First-principles data

Q: What does DFT-r2SCAN give for Ru at the Rh(111)/bcc Ta(110) coincidence interface (0.75 nm² of interface per solute atom, supercell with 6:5 surface cells, rotation angle 19.5°, in-plane strains in Ta of -0.4% and -2.4%) (remark: not checked against measurements; an idealized interface, with no sites tried inside the Ta; the host has moments that may be an artifact; the conductor would break within itself first)?
A: The surface segregation energy E_seg^surf relative to substitution in bulk Rh, solute on the Rh fracture surface (negative if bound) is -0.11 eV.

Task: estimate the DFT-r2SCAN result for Zr-doped Σ3 (111)[1-10] symmetric tilt grain boundary of fcc Rh (one solute per 0.75 nm² of boundary area) (remark: not checked against measurements; the host has moments that may be an artifact).
Answer: surface binding energy of the solute relative to a substitutional site in bulk Rh, negative for binding, at the most stable site on either fracture surface -0.41 eV

Q: What does DFT-r2SCAN give for Ru at the coherent interface of Rh(111) with Ru(0001) (one solute atom per 0.75 nm², matched at 1:1 surface cells, rotated by 0°, Ru strained by -0.6% and -0.6%) (remark: not checked against measurements; an idealized interface, with no sites tried inside the Ru; the host has moments that may be an artifact; the conductor would break within itself first)?
A: The surface segregation energy E_seg^surf relative to substitution in bulk Rh, solute on the Rh fracture surface (negative if bound) is -0.09 eV.

Task: estimate the DFT-r2SCAN result for Ti at the coincidence boundary between Rh (111) and TiN (001) (Γ = 1/1.00 atoms/nm², 16:11 interface supercell, twisted by 4.3°, TiN lattice strained 2.4% and -0.8%) (remark: not checked against measurements; an idealized interface, with no sites tried inside the TiN; the host has moments that may be an artifact).
Answer: solute segregation energy to the free TiN fracture surface relative to a substitutional site in bulk Rh (negative if bound) 4.75 eV